Calculated properties

Calculations on 3C-SiC:VV⁰ (back atom: Sn) at ε = (−2, +0.2, −2)% with PBE spin-spin tensor yield a ZFS parameter D of 1550 MHz and a rhombic zero-field splitting parameter E of 32.1 MHz. With VASP (PBE), we obtain for VV⁰ in 3C-SiC with cap Sn and back Sn at (−0.5, −0.5, −0.5)% strain a ZFS parameter D of 1537 MHz and a rhombic zero-field splitting parameter E of 27.5 MHz. With VASP (PBE), we obtain for NV⁻ in diamond with side Si a ZFS parameter D of 3103 MHz, a ¹³C Fermi contact term at C1 of 107 MHz and an anisotropic component b of the hyperfine interaction with ¹³C at C1 of 19.8 MHz.